When SiClCH3(ads) on W(110) is calculated with rev-vdW-DF2 (remark: some starts fell apart, so it may be short-lived), the minimum adsorbate–surface Si–W distance is 2.48 Å, the longest C–H bond in the adsorbed species is 1.14 Å, the r(C–Si) within the adsorbate is 1.91 Å and the r(Si–Cl) within the adsorbate is 2.12 Å.